According to r²SCAN, Cr$_3$Co$_7$ (C2/m, monoclinic) (remark: doubtful: a missing or small moment may come from starting with too little spin, or none) has a volumetric mass density of 9.182 g/cm3, an avg. NN distance r$_{NN}$ of 2.416 Å, a lattice constant a of 12.47 Å, a b-axis length of 3.438 Å, a lattice parameter c of 4.885 Å and a mean distance between the cobalt site and the 12 closest atoms of 2.440 Å.
At the MS-B86bl level, CaCoNi2Ga4 (R-3m) shows a D(E) averaged from about 0.2 eV below to about 0.2 eV above E$_F$ of 0.537 states/eV per atom.
At the evGW0@r²SCAN level, C$_4$H$_{12}$I$_4$N$_2$ (P$\bar{1}$, triclinic) (at a pressure of 3 GPa) shows a calculated minimum direct energy gap of 3.810 eV.
At the PET-MAD-S 1.6 (machine-learned potential) level, BaCdBiF (P4/nmm, tetragonal) shows a single-crystal elastic constant C44 of 19.81 GPa, a ν$_H$ of 0.293, a polycrystalline longitudinal sound velocity of 2.815 km s⁻¹, a transverse sound velocity v$_t$ of the polycrystalline aggregate of 1.523 km s⁻¹ and a Debye temperature from elastic constants of 168.7 K.
At the LDA level, TeI4 (I41/amd) (-1.2% biaxial strain in the (001) plane) shows a calculated bandgap energy of 1.48 eV.
According to PET-OMat-S (machine-learned potential), Fe3CoSi4 (R3) has a single-crystal elastic constant C44 of 120.0 GPa, a ν$_H$ of 0.250, a polycrystalline longitudinal sound velocity of 7.718 km s⁻¹, a transverse sound velocity v$_t$ of the polycrystalline aggregate of 4.456 km s⁻¹ and a Debye temperature from elastic constants of 662.7 K.
According to HSE06+D3, NbSeSH (R3m) (-4.5% uniaxial strain along [11-20]) has a calculated bandgap energy of 2.12 eV.
At the LDA level, C$_{20}$H$_{17}$ClN$_2$O$_4$ (P1, triclinic) (at a pressure of 4.5 GPa) shows a directional harmonic mean hole mass ⟨1/m$_h$*⟩⁻¹ of 2.270 m0.
At the PBEsol level, PuIr2Si2 (P4/nmm) (remark: not the ground state) shows a total magnetic moment per atom of 1.00 μ_B/atom.
According to GFN1-xTB (tight binding), Ti$_3$CoS$_6$ (R$\bar{3}$, rhombohedral) (remark: doubtful: it relaxed to a cell whose proportions differ from the given one's by over 8%) has a D(E) averaged from about 0.2 eV below to about 0.2 eV above E$_F$ of 1.728 states/eV per atom.
According to r²SCAN, Y$_2$Cr$_2$CSi$_2$ (C2/m, monoclinic) has a D(E) averaged from about 0.2 eV below to about 0.2 eV above E$_F$ of 0.368 states/eV per atom.
According to PBEsol, V2W2Mo3 (C2/m) has a D(E) averaged from about 0.2 eV below to about 0.2 eV above E$_F$ of 0.504 states/eV per atom.